Computed values

When MnGaIn (space group Amm2, No. 38) is calculated with r²SCAN (remark: doubtful), the Voigt–Reuss–Hill shear modulus is 34.47 GPa, the VRH-averaged elastic modulus E is 84.89 GPa, the ν (Hill average) is 0.231, the speed of sound (longitudinal, polycrystalline) is 3.832 km s⁻¹, the transverse acoustic velocity vT in polycrystalline form is 2.266 km s⁻¹ and the elastic-constant Debye temperature TD is 276.5 K. We ran AM05 on In4AlP3Sb2 (space group I-4m2, No. 119) and found that its mh* (harmonic average over directions) is 0.087 m_0. We ran r²SCAN on the HfTa4C5(001) surface (space group I4/m, No. 87) (4.5 Å thin film) and found that its surface energy is 1.90 J/m2. When Ge substituting for Se in CdSe (space group Fm-3m) (1 in 16) is calculated with r²SCAN (remark: doubtful: the average over energy may be far from the value at the Fermi level itself, and can even change the other way), the N(E) within ~0.4 eV of EF is 0.271 states/eV per atom. When the Rh8Pd(100) surface (space group I4/mmm, No. 139) (8.0 Å thin film) is calculated with r²SCAN+rVV10, the E_vac − EF is 4.44 eV. When the Ta2Mo2C3(010) surface (space group C2/m, No. 12) (6.2 Å thin film) is calculated with HSE06, the E_vac − EF is 3.87 eV. When the Ti5Se4(101) surface (space group I4/m, No. 87) (6.5 Å thin film) is calculated with PBEsol, the surface energy is 1.55 J/m2. We ran HISS on a neutral antimony antisite on the titanium site in Hf3Ti2Sb3 (space group P6_3/mcm, No. 193) (calculated in a cell of 32 atoms) and found that its N(E) within ~0.4 eV of EF is 0.555 states/eV per atom. We ran PET-MAD-S 1.6 (machine-learned potential) on PbN3Br (space group Pnma, No. 62) and found that its softest optical mode frequency at q = 0 (negative if unstable) is 19.50 cm⁻¹. We ran HSE12s on the NbRh8(001) surface (space group I4/mmm, No. 139) (5.7 Å thin film) and found that its N(E) within ~0.2 eV of EF is 1.201 states/eV per atom. We ran r²SCAN on a substitutional lanthanum impurity at the barium site (12-fold site) in Ba4As (space group R-3m, No. 166) (substituted fraction x = 1/28) and found that its N(E) within ~0.4 eV of EF is 1.165 states/eV per atom. We ran PBEsol on Nb2GaN (space group P6_3/mmc, No. 194) and found that its lattice constant a is 3.124 Å and its c-axis lattice parameter is 13.19 Å. We ran PBEsol on Ca10N4Se3S (space group P1) and found that its bulk modulus is 60 GPa. When a substitutional cadmium impurity at the silver site in Pd5AgSi (space group P4/mmm, No. 123) (substituted fraction x = 1/4) is calculated with HSE06, the N(E) within ~0.4 eV of EF is 0.276 states/eV per atom. When a substitutional phosphorus impurity at the oxygen site (site 1 of 4) in La2TaNbO8 (space group P2, No. 3) (6.25% P substitution) is calculated with DD-r²SCANH, the calculated occupied-unoccupied gap is 2.026 eV, the net μ_spin per cell is 1 μB and the largest local magnetic moment (spin contribution) is 0.357 μB. We ran HSE06 on the (010) surface of Be2HgZnSe4 (space group Cm) (9.7 Å film) and found that its surface energy is 0.19 J/m2. When a neutral cobalt vacancy defect (site 3 of 3) in Ti3Nb3Co7 (space group R3m, No. 160) (relative to the pure elements, supercell of 52 atoms) is calculated with r²SCAN+rVV10 (remark: doubtful: it includes the strain energy of another functional's geometry), the formation energy E_f is 2.25 eV. We ran r²SCAN on Cs2SnF6 (space group Fm-3m, No. 225) and found that its static dielectric constant is 5.8. We ran HISS on the CrTi2MoN4(11-20) surface (space group P3m1, No. 156) (4.2 Å thin film) and found that its calculated band gap is 0.00 eV. When Pb substituting for Ti in B11 TiAg (space group P4/nmm) (1 in 16) is calculated with r²SCAN, the N(E) within ~0.4 eV of EF is 0.538 states/eV per atom. When Rb3CrH6 (space group Fm-3m, No. 225) is calculated with PBEsol, the lattice constant a is 8.732 Å. We ran r²SCAN+D3(BJ) on a 2D form of α-MgCl2 (4-layer-thick film) and found that its ionisation energy is 8.43 eV. When the Hf4IrAs(101) surface (space group P4/mcc, No. 124) (8.4 Å thin film) is calculated with r²SCAN, the calculated band gap is 0.00 eV. We ran SOGGA11 on a substitutional lanthanum impurity at the zirconium site (site 1 of 4) in Zr5Te6 (space group P-3m1, No. 164) (substituted fraction x = 1/15) and found that its N(E) within ~0.4 eV of EF is 0.664 states/eV per atom.